Calculated properties

With DFT-PBEsol, we obtain for tetragonal In₂GaP₃ (I4̄m2) a lattice parameter a of 4.046 Å, a unit-cell edge length c of 17.26 Å, a density of 4.612 g cm⁻³, an average nearest-neighbor distance ⟨dNN⟩ of 2.460 Å, a minimum first-shell distance around In of 2.524 Å and a largest In–ligand distance in the first coordination shell of 2.531 Å.